Calculated properties

1. monoclinic hafnia (space group P2<sub>1</sub>/c), Zr<sub>Hf</sub>-La<sub>Hf</sub> complex, charge -1, atom: O with 1 Zr at 1.97 Å, 1 Hf at 2.07 Å and 1 La at 2.26 Å, 2.0 Å from the defect: DFT-r2SCAN QTAIM atomic charge of O in the ground state -1.28 e, Δq<sub>Bader</sub>(O) relative to the pristine bulk 0.01 e
2. hydroxylated hexagonal La2O3(0001), with 10.0 OH per nm², surface O atom (bonded to O and 3 La; 2.7 Å below the adsorbate-free surface's top heavy atom) beside reacted XeF2 (split into Xe (with no bond to the surface) and 2 × F (on La)), coverage 0.83 per nm²: r2SCAN on r2SCAN+rVV10 geometries (remark: one of several forms of this termination; the surface is metastable, as it has a lower form; other products may be lower; a little less sure, as it converged slowly) q<sub>Bader</sub>(O) with the core hole (hole charge included) -0.42 e
3. α-cristobalite SiO2(101) with 4.9 single silanols per nm², O atom (in C4H11HfO2; bonded to C and Hf; one of 2 alike) of the adsorbed product of the step O-Hf(OEt)3* → O-HfH(OEt)2* + MeCH=O (earlier: Hf(OEt)4 monomer binds at O-H and loses OEt as EtOH), coverage 0.61 per nm²: r2SCAN on r2SCAN+rVV10 geometries (remark: the product may have lower forms) atoms-in-molecules (AIM) charge on O in the ground state -1.22 e, q<sub>Bader</sub>(O) with the core hole (hole charge included) -0.70 e, Bader electrons gained by the adsorbate upon core-hole creation (overestimates the charge transfer) 0.14, spread of the O 1s initial-state shifts across like atoms (highest minus lowest) 0.12 eV